First-principles data

According to revTPSS, cubic PbHfO3 (Pm-3m) (remark: doubtful) has a hole mass (harmonic mean over directions) of 0.460 m_e.
According to LAK, GaAlAs2 (P3m1) (+3.6% biaxial strain in the (0001) plane) has a hole mass (harmonic mean over directions) of 0.208 m_e, an energy relative to the unstrained cell of 30.73 meV/atom and a mean in-plane stress, positive in tension of 5.340 GPa.
At the LDA level, ordered Na0.5Li0.5YS2 (Cm, No. 8) shows a hole mass (harmonic mean over directions) of 0.495 m_e.
At the GLLB-SC level, Ga3AlO6 (Cm) (remark: doubtful) shows a hole mass (harmonic mean over directions) of 3.996 m_e.
According to r2SCAN, La2YScO6 (Amm2, No. 38) (at 15 GPa) (remark: doubtful) has a hole mass (harmonic mean over directions) of 1.191 m_e.
According to PBE, Sr3Ti2SnO9 (P4/mmm) (remark: doubtful) has a hole mass (harmonic mean over directions) of 1.182 m_e.
At the PBE+D3(BJ) level, AgAu3O2 (R-3m) shows a hole mass (harmonic mean over directions) of 0.309 m_e.
According to r2SCAN, inverse spinel Mg2SnO4 (Imma) (remark: doubtful) has a hole mass (harmonic mean over directions) of 2.103 m_e.
According to PBEsol, ordered Mg0.2Zn0.8O (C2/m, No. 12) (-1.5% (001) biaxial strain, out-of-plane dimension fixed) (remark: doubtful) has a hole mass (harmonic mean over directions) of 0.857 m_e.
At the PBEsol level, ordered Mg0.5Zn0.5S0.5Se0.5 (P3m1, No. 156) ((0001) biaxial strain, ε = -1.5%) shows a hole mass (harmonic mean over directions) of 0.499 m_e.
At the r2SCAN level, B3PSb2 (P3m1, No. 156) ((0001) biaxial strain, ε = -1%) shows a hole mass (harmonic mean over directions) of 0.224 m_e, an energy relative to the unstrained cell of 3.069 meV/atom and a mean in-plane stress, positive in tension of -3.153 GPa.
According to PBE+D3(BJ), ordered CdS0.4Se0.4Te0.2 (I-4m2, No. 119) has a hole mass (harmonic mean over directions) of 0.186 m_e.
At the PBEsol level, YAl5N6 (P2/m) shows a hole mass (harmonic mean over directions) of 0.515 m_e.
According to r2SCAN, ordered Ge0.5Si0.5O2 (P-6m2, No. 187) (remark: doubtful) has a hole mass (harmonic mean over directions) of 1.877 m_e.
At the revPBE+D3(BJ) level, ordered ZnS0.6Se0.2Te0.2 (C222, No. 21) shows a hole mass (harmonic mean over directions) of 0.402 m_e.
At the GLLB-SC level, H2ZrTeO6 (R-3, No. 148) (remark: doubtful) shows a hole mass (harmonic mean over directions) of 1.329 m_e.
According to PBEsol, alpha-quartz GeO2 (remark: doubtful) has a hole mass (harmonic mean over directions) of 4.244 m_e.
According to PBEsol, ordered PbHf0.5Ti0.5O3 (P4/mmm, No. 123) (at 6 GPa) has a hole mass (harmonic mean over directions) of 0.406 m_e.
At the PBEsol level, SnC2O6 (C2, No. 5) shows a hole mass (harmonic mean over directions) of 2.052 m_e.
According to PBEsol, ordered Mg0.25Zn0.75O (Cc, No. 9) ((001) biaxial strain, ε = -3%) has a hole mass (harmonic mean over directions) of 0.663 m_e, an energy relative to the unstrained cell of 11.72 meV/atom and a mean in-plane stress, positive in tension of -5.019 GPa.
According to PBE+D3(BJ), ordered WS0.25Se1.75 (Pm, No. 6) ((001) biaxial strain, ε = +0.5%) has a hole mass (harmonic mean over directions) of 0.792 m_e, an energy relative to the unstrained cell of 0.681 meV/atom and a mean in-plane stress, positive in tension of 1.181 GPa.
According to r2SCAN, ZnAl2ZrN4 (Pm) (remark: doubtful) has a hole mass (harmonic mean over directions) of 2.268 m_e.
According to r2SCAN, PbCdSSe (Pmm2, No. 25) (remark: doubtful) has a hole mass (harmonic mean over directions) of 0.733 m_e.
At the r2SCAN+rVV10 level, LaScAl2O6 (Imm2, No. 44) shows a hole mass (harmonic mean over directions) of 1.125 m_e.
According to PBE, ordered Al0.6Ga0.4P0.8As0.2 (R3m, No. 160) has a hole mass (harmonic mean over directions) of 0.246 m_e.
According to PBE+D3(BJ), AgBiCl4 (C2/m, No. 12) (remark: doubtful) has a hole mass (harmonic mean over directions) of 1.979 m_e.
According to PBE+D3(BJ), demicheleite-(Br) (BiSBr) (-2.4% uniaxial deformation along [001]) has a hole mass (harmonic mean over directions) of 0.851 m_e, an energy relative to the unstrained cell of 1.218 meV/atom and a uniaxial stress, positive in tension of -0.577 GPa.
At the r2SCAN level, Cu2PbO2 (C2/c) (remark: doubtful) shows a hole mass (harmonic mean over directions) of 1.765 m_e.
At the r2SCAN level, fresnoite (Ba2TiSi2O8) ((001) biaxial strain, ε = +3%) shows a hole mass (harmonic mean over directions) of 2.637 m_e, an energy relative to the unstrained cell of 18.27 meV/atom and a mean in-plane stress, positive in tension of 6.773 GPa.
According to r2SCAN, ordered Hf0.5Ti0.5O2 (Pc, No. 7) (-1.5% uniaxial deformation along [001]) (remark: doubtful) has a hole mass (harmonic mean over directions) of 3.695 m_e.
At the PBE level, WO3 (Pbca) (+2% uniaxial strain along [001]) (remark: doubtful) shows a hole mass (harmonic mean over directions) of 1.757 m_e.
At the PBE+D3(BJ) level, Sn4S7Se (Cm) (-1% uniaxial strain along [001]) (remark: doubtful) shows a hole mass (harmonic mean over directions) of 0.564 m_e.